First-principles data

Crystal, Symmetry, Method, Remark, Energy relative to the P3m1 order [meV/atom]
WSSe, #164, LDA (VWN), doubtful: it includes the strain energy of another functional's geometry, -0.093